We ran r²SCAN on Pd₅InSi [P4/mmm] and found that its crystallographic density Dx is 10.23 g cm⁻³, its decomposition energy ΔEd (compound minus competing phases) is -18 meV per atom, its E_coh is 4.55 eV atom⁻¹ and its density of states at the Fermi level is 0.27 per eV per atom.
When orthorhombic perovskite LaTmO₃ is calculated with r²SCAN, the V/N is 14.7 Å3/atom.
When BaHf₂SnO₆ [R3m] is calculated with r²SCAN, the V/N is 14.6 Å3/atom.
We ran GGA-PBEsol on LiTc₂B₂ [P4/mbm] and found that its V/N is 9.6 Å3/atom.
When BaYTe₂ [P6₃/mmc] is calculated with r²SCAN, the V/N is 35.3 Å3/atom.
When KCuTe [P6₃/mmc] (temperature: 600, doping: 20) is calculated with scattering in proportion to the density of states in r2SCAN with spin-orbit coupling, the n-type Seebeck coefficient S (n = 10²⁰ cm⁻³, T = 600 K, scattering rate ∝ DOS) is 5 uV/K and the p-type Seebeck coefficient S (10²⁰ cm⁻³, 600 K, DOS-proportional scattering) is 70 uV/K.
We ran isotropic Eliashberg theory in PBEsol on ReRh₂ [Cmcm] and found that its superconducting transition temperature from isotropic Eliashberg theory is 0.1 K.
We ran GGA-PBE on Li₂Sr₂As₂Te [R3̄m] and found that its crystallographic density Dx is 4.19 g cm⁻³, its decomposition energy ΔEd (compound minus competing phases) is 45 meV per atom and its E_coh is 3.17 eV atom⁻¹.